Calculated properties

formula; theory; remark; electronic energy of reaction [eV]; reaction Gibbs energy at 200 °C with all gaseous species at partial pressures of 1 bar [eV]; reaction Gibbs energy at 300 °C with all gaseous species at partial pressures of 1 bar [eV]; reaction Gibbs energy at 400 °C with all gaseous species at partial pressures of 1 bar [eV]
reaction 1/2 [ScCl3]2(g) + 4 SiH4(g) → ScSi(s) + 3 SiH3Cl(g) + 7/2 H2(g); rev-vdW-DF2; this method missed its lab check, putting depositions too far uphill; 1.11; 0.02; -0.18; -0.40
the reaction Ti(CH3)Cl3(g) + 2 SiHCl3(g) + 4 H2(g) → TiSi2(s) + CH4(g) + 9 HCl(g); r²SCAN+rVV10//rev-vdW-DF2; this method missed its lab check, putting depositions too far uphill; 6.19; 4.42; 4.04; 3.66
the reaction Mo((CH3)3CN)2(N(CH3)2)2(g) + 2 SiCl4(g) + 2 H2(g) → MoSi2(s) + 2 CH3C(CH2)CH3(g) + 2 CH3NCH2(g) + N2(g) + 8 HCl(g); RPBE//rev-vdW-DF2; this method missed its lab check, putting depositions too far uphill; 6.71; 0.18; -1.03; -2.23